Task: estimate the optB88-vdW result for a neutral missing titanium atom in TiSi<sub>2</sub>C<sub>3</sub> (space group I-4m2) (54-atom cell) (remark: doubtful: the moment doesn't fit the electron count, so bands are partly filled on this k-mesh).
Answer: computed energy separation between the highest filled and lowest empty states 0.000 eV

Task: estimate the SevenNet-l3i5 (machine-learned potential) result for Co<sub>3</sub>Cu<sub>2</sub> (space group C2/m).
Answer: ΔH<sub>f</sub> 0.10 eV atom⁻¹

Task: estimate the PW91 result for a neutral missing indium atom (site 4 of 5) in ordered InP<sub>0.6</sub>Sb<sub>0.4</sub> (space group Cm) (30-atom cell, from the pure elements) (remark: doubtful: it includes the strain energy of another functional's geometry).
Answer: formation energy 2.15 eV

Q: What does PBEsol give for sodium at the calcium position in CaCu<sub>5</sub> (space group P6/mmm) (1 in 6)?
A: The energy of substitution is 1.34 eV.